First-principles data

| Formula | Symmetry | Method | Remark | Directional harmonic mean hole mass ⟨1/m_h*⟩⁻¹ [m_e] |
|---|---|---|---|---|
| AlAsP2Sb2 | P3m1 | PBE | doubtful: the gap is so narrow that the bands may be inverted | 0.498 |
| CdZnTe2 | P3m1 | PBE+D3(BJ) | - | 0.224 |